Crystal & Case & Theory & E_vac − EF [eV] \\
\hline
CsCl-type RuSc (110) & 4.5 Å film & GGA-PBE & 3.84 \\